Formula, System, Functional, Remark, Workfunction [eV]
Mo1 S2 Se2 Ti1, 2D slab, DFT-PBEsol, doubtful, 5.45
Br4 Ni1 Sn1, 2D slab, DFT-PBEsol, doubtful, 5.59
Fe1 O4 Rh1, "2D slab, lattice parameters set to FeCoO₄ values", DFT-PBEsol, -, 7.29
Se2 Te2 Ti1 V1, "2D slab, biaxial in-plane strain ε = +1%", DFT-PBEsol, doubtful, 4.77